r2SCAN+rVV10 gives a cluster of 6 Ni atoms on the bare monoclinic HfO$_{2}$($\bar{1}$11) surface (most stable isomer not lying flat on the surface) a minimum Ni-Ni interatomic distance in the cluster of 2.23 Å, a nearest-neighbour distance to surface O of 1.91 Å, a total Bader charge of the cluster of 0.35 e, a cluster net spin magnetic moment from Hirshfeld analysis of 4.2 μB and an adhesion energy relative to the free cluster frozen in its supported geometry (positive = bound) of 6.90 eV.
r2SCAN+rVV10 predicts that a 3-atom Ni cluster on hydroxylated α-Al2O3(0001), with 15.3 bridging OH per nm² (lowest flat-lying form) (remark: the flat form isn't level) has a minimum Ni-Ni interatomic distance in the cluster of 2.22 Å, a nearest-neighbour distance to surface O of 1.97 Å, a total Bader charge of the cluster of 0.01 e, a cluster net spin magnetic moment from Hirshfeld analysis of 4.0 μB and an adhesion energy relative to the free cluster frozen in its supported geometry (positive = bound) of 2.40 eV.
r2SCAN+rVV10 predicts that Ni ad-cluster of 3 atoms on Ta(110) (most favorable lying-down configuration) has a minimum Ni-Ni interatomic distance in the cluster of 2.60 Å, a nearest-neighbour distance to surface Ta of 2.42 Å, a total Bader charge of the cluster of -1.77 e, a cluster net spin magnetic moment from Hirshfeld analysis of 0.0 μB and an adhesion energy relative to the free cluster frozen in its supported geometry (positive = bound) of 11.72 eV.
r2SCAN+rVV10 predicts that a 3-atom Ni cluster adsorbed on Si(111) whose top Si atoms each carry one CH$_{3}$ (most favorable lying-down configuration) (remark: an atom lies within the surface; the flat form isn't level) has a minimum Ni-Ni interatomic distance in the cluster of 2.63 Å, a nearest-neighbour distance to surface Si of 2.24 Å, a cluster net spin magnetic moment from Hirshfeld analysis of 0.0 μB and an adhesion energy relative to the free cluster frozen in its supported geometry (positive = bound) of 9.62 eV.
PBEsol predicts that a 6-atom Ni cluster on bare TiN(111), ending in Ti (lowest heaped or upright form) (remark: the slab's magnetism may be an artefact) has a minimum Ni-Ni interatomic distance in the cluster of 2.24 Å, a nearest-neighbour distance to surface Ti of 2.33 Å, a total Bader charge of the cluster of -3.32 e, a cluster net spin magnetic moment from Hirshfeld analysis of 0.0 μB and an adhesion energy relative to the free cluster frozen in its supported geometry (positive = bound) of 15.98 eV.
r2SCAN+rVV10 gives monolayer WSe$_{2}$ with an adsorbed Ni_5 cluster (most favorable lying-down configuration) (remark: the flat form isn't level) a minimum Ni-Ni interatomic distance in the cluster of 2.28 Å, a nearest-neighbour distance to surface Se of 2.18 Å, a total Bader charge of the cluster of 0.61 e, a cluster net spin magnetic moment from Hirshfeld analysis of 2.1 μB and an adhesion energy relative to the free cluster frozen in its supported geometry (positive = bound) of 4.52 eV.
r2SCAN+rVV10 predicts that a 3-atom Ni cluster on monolayer 1T-HfS2 (lowest heaped or upright form) has a minimum Ni-Ni interatomic distance in the cluster of 2.30 Å, a nearest-neighbour distance to surface S of 2.13 Å, a total Bader charge of the cluster of 0.51 e, a cluster net spin magnetic moment from Hirshfeld analysis of 2.2 μB and an adhesion energy relative to the free cluster frozen in its supported geometry (positive = bound) of 5.16 eV.